DFT results

monoclinic ordered Zr₀.₅Ti₀.₅O₂ [Cm, #8], -1.6% uniaxial strain along [010] by DFT-LDA → ΔE vs. the undeformed cell 1.795 meV atom⁻¹, uniaxial stress (+ tensile, − compressive) -2.744 GPa
hexagonal trilithium phosphide [P6₃/mmc, #194], -0.5% biaxial strain in the (11-20) plane by DFT (PBE) → ΔE vs. the undeformed cell 0.261 meV atom⁻¹, direction-averaged in-plane stress σip (positive for tension) -0.528 GPa
orthorhombic W₅Mo₂ [Fmmm, #69], +1.5% biaxial strain in the (100) plane by EAM (force field) → ΔE vs. the undeformed cell 11.96 meV atom⁻¹, direction-averaged in-plane stress σip (positive for tension) 7.942 GPa
AlH3 [Pnnm], +1% uniaxial strain along [100] by RPBE → ΔE vs. the undeformed cell 0.022 meV atom⁻¹, uniaxial stress (+ tensile, − compressive) 0.762 GPa